Calculated properties

Calculations on ordered In0.125Ga0.875As (space group No. 216) with r2SCAN (remark: without LO-TO splitting) yield a highest optical phonon frequency at Γ of 259 cm-1.
With AMSET without the carriers' screening of phonons (r²SCAN's bands fitted to HSE06's, with spin-orbit coupling), we obtain for indium gallium zinc oxide (ZnInGaO4) (space group No. 160) a polar optical phonon (POP) fraction of intrinsic electron scattering at 900 K of 98 %, an n-type power factor anisotropy at 900 K (AMSET, best-axis peak over worst-axis value at the same doping) of 1.0, a maximum n-type power factor along the best axis at 900 K (AMSET) of 2.9 μW/(cm K²), an AMSET n-type conductivity at 900 K for n = 10¹⁹ cm⁻³ of 32 S/cm and an electron mobility at n = 10¹⁹ cm⁻³ and 900 K (AMSET) of 20 cm² V⁻¹ s⁻¹.
With r²SCAN+U, we obtain for Ca3Mg2Fe(CO3)6 (space group No. 2) a bulk modulus B of 99 GPa.
Calculations on Sr8V6O19 (space group No. 5) with r²SCAN+U yield a ΔHf of -2.94 eV/atom.
Calculations on AgCuTiTe3 (space group No. 12) with r2SCAN yield a mass density of 6.60 g cm⁻³, an E_hull (compound itself excluded from the hull) of 35 meV/atom and a cohesive energy of 3.48 eV/atom.
With r²SCAN+rVV10, we obtain for the (100) surface of NbIBr2Cl (space group C2/m) a γ_surf of 0.14 J/m2.
With HSE06, we obtain for AlI2Cl5 (space group No. 31) a calculated energy band gap of 2.59 eV.
With r2SCAN, we obtain for Ca3AgSn3 (space group No. 12) a ΔHf of -0.67 eV/atom.
With HSE06, we obtain for CaCoRuO5 (space group No. 2) a calculated energy band gap of 1.68 eV.
Calculations on Ta6Mo5Ir (space group No. 71) with r2SCAN yield a bulk modulus B of 251 GPa.
Calculations on YNb2O6 (space group No. 12) with G0W0@r²SCAN yield a τe at 2 eV (G₀W₀) of 0.57 fs, an inelastic mean free path of electrons at 2 eV from one-shot GW of 0.1 nm and an inelastic mean free path of electrons at 5 eV from one-shot GW of 0.3 nm.
Calculations on ordered Mg0.25Zn0.75Te (space group No. 121) with r2SCAN yield an aa component of the lattice thermal conductivity tensor at 300 K (BTE with r2SCAN force constants) of 12.70 W/m·K, a phonon thermal conductivity along b at 300 K from r²SCAN Boltzmann transport calculations of 12.70 W/m·K, a lattice thermal conductivity along the c axis at 300 K (BTE, r2SCAN) of 11.96 W/m·K, a phonon MFP at 50% of cumulative κL at 300 K from the Boltzmann transport equation with r2SCAN of 403.8 nm, an isotope-pure κph at T = 300 K, averaged over directions (BTE, r2SCAN) of 12.81 W/m·K and a 4-phonon to total scattering rate ratio for heat-carrying modes (phonon BTE, r2SCAN, 300 K) of 19.0 %.
Calculations on Ag3Al (space group No. 146) with r2SCAN yield a mass density of 8.68 g cm⁻³, an E_hull (compound itself excluded from the hull) of -4 meV/atom, a cohesive energy of 3.11 eV/atom and a density of states at the Fermi level of 0.16 per eV per atom. In experiments on Ag3Al (Mn type (cP20), P4332), the density is 8.7 g/cm³.
Calculations on CsErS2 (space group No. 166) with full matrix elements in PBEsol, on HSE06's bands yield a hole mobility μh (full matrix elements) of 15 cm² V⁻¹ s⁻¹.
Calculations on the (111) surface of In5Bi3 (space group No. 140) with r²SCAN+rVV10 yield an E_vac − EF of 4.16 eV.
With r²SCAN+U, with HSE06's ε∞, we obtain for MgNi3B4O10 (space group P1) a g33,max of 15.4 mV m/N, a max. k_t² of 0.2 %, a largest squared coupling factor of the thickness-shear mode of 0.2 % and a maximum piezoelectric energy-harvesting FOM (e31,f)²/(ε_0ε_r) of 0.5 GPa.
Calculations on Ga2GeTe (space group No. 122) with AMSET without the carriers' screening of phonons (r²SCAN's bands fitted to HSE06's, with spin-orbit coupling) yield an n-type Seebeck coefficient S (10¹⁹ cm⁻³, 300 K, AMSET) of -142 μV/K, an intrinsic electron–polar-phonon scattering rate at 300 K of 4.8 per ps, a polar optical phonon (POP) fraction of intrinsic electron scattering at 300 K of 88 % and an AMSET n-type conductivity at 300 K for n = 10¹⁹ cm⁻³ of 1329 S/cm.
With r2SCAN, we obtain for Ga4TeSe3 (space group P63mc) a high-frequency dielectric constant of 7.32.
With r2SCAN, we obtain for Pt5Zn2Sn (space group No. 139) a V/N of 15.3 Å³/atom.
With r²SCANh, we obtain for Sr4Ti3O10 (space group No. 139) a V/N of 12.5 Å³/atom.
Calculations on Mg2Cd3TeS4 (space group No. 36) (temperature: 300) with r2SCAN yield a max. principal κL (300 K, BTE, r2SCAN) of 4.09 W/m·K, an isotope-pure κph at T = 300 K, averaged over directions (BTE, r2SCAN) of 3.26 W/m·K, a 4-phonon to total scattering rate ratio for heat-carrying modes (phonon BTE, r2SCAN, 300 K) of 14.7 %, a phonon MFP at 50% of cumulative κL at 300 K from the Boltzmann transport equation with r2SCAN of 190.6 nm, an aa component of the lattice thermal conductivity tensor at 300 K (BTE with r2SCAN force constants) of 2.53 W/m·K and a phonon thermal conductivity along b at 300 K from r²SCAN Boltzmann transport calculations of 2.99 W/m·K.
With r2SCAN, we obtain for Sc2ZrC2 (space group No. 164) a mass density of 4.26 g cm⁻³, a cohesive energy of 6.56 eV/atom and a density of states at the Fermi level of 0.253 per eV per atom.
With r²SCAN with the gap of HSE06, with independent particles, we obtain for monocalcium aluminate (CaAl2O4) (space group No. 11) a highest principal refractive index n_max (λ → ∞) of 1.73 and a single-oscillator energy E0 of 12.9 eV.
Calculations on Ca3AuGe3 (space group No. 12) with r2SCAN yield a ΔHf of -0.77 eV/atom.
Calculations on Tb2MgGe3 (space group No. 62) with r2SCAN yield a modulus of rigidity (G) of 46 GPa and a tensile modulus of 113 GPa.
With r2SCAN, we obtain for Ti3C2N (space group No. 164) a ΔHf of -1.34 eV/atom.
Calculations on Sc2AlTi2N3 (space group No. 194) (double counting: following, bands: r2scan, kelvin: 600, wavelength: 633) with r²SCAN+DMFT at 600 K with no U on the anions, paramagnetic, from the conductivity under 0.5 eV yield an effective plasma frequency ωp from the DMFT optical spectral weight below 0.5 eV of 3.26 eV.
Calculations on ordered Sr0.2Ca0.8O (space group No. 87) (carriers: electrons) with PBEsol, with HSE06's band energies yield a μe (best axis, full e–ph matrix elements) of 64 cm² V⁻¹ s⁻¹, an electron mobility perpendicular to the c axis in a tetragonal, trigonal or hexagonal crystal of 57 cm² V⁻¹ s⁻¹, an electron mobility along the c axis of a tetragonal, trigonal or hexagonal crystal of 64 cm² V⁻¹ s⁻¹, a μ(m*_DOS/m0)^(3/2) for electrons of 74 cm² V⁻¹ s⁻¹, an electron momentum relaxation time of 19 fs and an n-type Seebeck coefficient magnitude predicted by that model for 10¹⁸ carriers/cm³ of 470 μV/K.
Calculations on ordered Mg0.75Cd0.25Se (space group No. 215) with r2SCAN yield a mass density of 3.87 g cm⁻³, an E_hull (compound itself excluded from the hull) of 5 meV/atom and a cohesive energy of 3.33 eV/atom.
Calculations on Y2RuGe2 (space group No. 12) with r2SCAN yield a V/N of 20.6 Å³/atom.
Calculations on A15 V3Pt (space group No. 223) with OFR2 yield a ΔHf of -0.46 eV/atom.
Calculations on Y2(CN2)3 (space group R-3c) with HSE06 yield a calculated Eg^dir of 5.34 eV, a bandgap calculated with spin–orbit coupling (SOC) of 5.25 eV, a mass density of 2.77 g cm⁻³ and an E_hull (compound itself excluded from the hull) of -177 meV/atom.